Simulation summary

Crystal, Case, Method, Remark, ⁷¹Ga quadrupole coupling constant (C_Q) [MHz]
amorphous InGaZnO4 (cooled at 270 K/ps), "Ga atom (bonded to 5 O at 1.80 to 2.08 Å), defect-free, quenched sample 8", LAK on r²SCAN geometries, such values missed their lab check; a learned potential made the glass, 16.2
amorphous Ga2O3, "Ga atom (bonded to 5 O at 1.88 to 1.99 Å), defect-free, quenched sample 4", r²SCAN with semicore states, such values missed their lab check; a learned potential made the glass, 15.7